First-principles data

formula  space group  case  functional  BSE refractive index at 589 nm  lab value
MgZnO2  P3m1  3 + 3 superlattice  HSE06+BSE  1.976  -
Zn2PN3  Cmc21  -  HSE06+BSE  2.344  -
Zn₂HfSnO₆  R3  2 + 2 superlattice  HSE06+BSE  2.050  -
post-perovskite MgGeO₃  Cmcm  -  HSE06+BSE  1.927  MgGeO3 (phase not stated): refractive index = 1.759 (at 589 nm, greatest principal value)